{"formula": "m-zirconia", "case": "carbon interstitial (C_{i}), charge +3, spin 1/2, about C1 symmetry, nucleus: Zr with 7 O at 2.02 to 2.37 Å, 4.56 Å from the atom with the most spin", "xc": "hybrid DFT (HSE06)", "remark": "this charge is never the stable one; the isotropic part lacks core polarization", "axial ⁹¹Zr hyperfine coupling b (A∥ = a + 2b) [MHz]": -0.94}